DFT results

When zirconium carbide (ZrC) (Fm-3m) ([111] tensile deformation with full transverse and shear relaxation) is calculated with r2SCAN meta-GGA, the d(Zr–C) of the most stretched bond at tensile strain ε = 12.5% is 2.430 Å and the d(Zr–C) of the most stretched bond at tensile strain ε = 15% is 2.448 Å.